rhodium metal (Rh), v(Rh)-mediated Au(Rh) diffusion, path: the lowest for long-range travel
functional: RPBE
remark: the same calculation in PBEsol missed its lab check
activation volume for migration (positive when the barrier increases with pressure): 3.1 Å³
strain derivative of the migration barrier for biaxial strain in the (111) plane (tensile positive), minimum over orientations: -86 meV/%
dE_m/dε for in-plane biaxial strain, (111) plane (ε > 0 in tension, max. over orientations): -53 meV/%
minimum strain derivative of the migration barrier over orientations, uniaxial stress along [100] (tensile strain positive): -122 meV/%
highest change in migration barrier per unit tensile strain over all orientations, uniaxial stress along [100]: 39 meV/%

gallium nitride (GaN), migration of the tin interstitial, path: the lowest for long-range travel within one plane, charge +2
functional: r²SCAN
remark: a rival form or path lies close; not checked against measurements
activation volume for migration (positive when the barrier increases with pressure): -0.4 Å³
dE_m/dε for in-plane biaxial strain, (001) plane (ε > 0 in tension): -100 meV/%
minimum strain derivative of the migration barrier over orientations, uniaxial stress along [100] (tensile strain positive): -75 meV/%
highest change in migration barrier per unit tensile strain over all orientations, uniaxial stress along [100]: -5 meV/%